Computed values

Compound, Symmetry, System, Functional, Result
hexagonal arsenic(II) sulfide (AsS), P6_3/mmc, -, DFT (r2SCAN), density of states within about 0.2 eV of the Fermi level 0.431 states/eV per atom; mean Fermi velocity 9.578 10⁵ m/s
SrMoW5S8, P1, at 10 GPa, PET-MAD-S 1.6 (machine-learned potential), volume 17.2 Å³/atom
orthorhombic GaCu6Sb, Pmm2, "+4.5% shear, axes [001] and [100]", PET-OMat-S (machine-learned potential), energy relative to the unstrained cell 4.287 meV/atom; shear stress 2.220 GPa
cubic Re3Si, Fm-3m, -, revTPSS, volume 13.9 Å³/atom
trigonal Cd3Mg3Se2Te4, P3m1, -, MACE-MPA-0 (machine-learned potential), elastic constant C44 10.59 GPa; Poisson's ratio (Hill average) 0.345; longitudinal speed of sound in a polycrystal 3.400 km/s; transverse speed of sound in a polycrystal 1.653 km/s; elastic Debye temperature 171.9 K
tetragonal Mo2PbSrO8, I-4, uniaxial [001] strain of +1.6%, hybrid DFT (HSE06), volume 15.1 Å³/atom
CsRbLi2Br4, Imm2, +2.4% shear strain between [100] and [010], r2SCAN+D3(BJ), computed smallest direct gap 4.958 eV
HfTaSiGe, P21/m, -, PET-OMat-S (machine-learned potential), bulk modulus 147 GPa
Pt6GaGe, I-42m, -1.6% biaxial strain in the (001) plane, r2SCAN+SOC, density of states within about 0.2 eV of the Fermi level 0.578 states/eV per atom
rhombohedral NbReS4, R3m, using the ReVS4 cell parameters, rev-vdW-DF2, mean distance to the nearest neighbour 2.420 Å; mean distance from the Nb site to its 6 nearest neighbours 2.444 Å
Ba2CaCu2Tl2O8, I4/mmm, +0.8% uniaxial strain along [100], PET-MAD-S 1.6 (machine-learned potential), "energy relative to the unstrained cell 0.384 meV/atom; uniaxial stress, positive in tension 1.034 GPa"
monoclinic Au5Mo, P2/m, "+1.6% (001) biaxial strain, out-of-plane dimension fixed", PBEsol+DMFT, largest lasting moment of a d shell in the paramagnet 2.277 μB; largest instantaneous moment of a d shell 2.821 μB